HSE06-D3(BJ)//r2SCAN+rVV10 gives the reaction Si3H8(g) → Si3H7* + H* (dissociative adsorption) at neighbouring atoms of two dimers in one row (bare Si and bare Si) on clean Si(001)-2×1 (2.36 nm² cell) (remark: r2SCAN+rVV10 missed its lab check on barriers; other bonds change too) a reverse activation energy of 3.19 eV.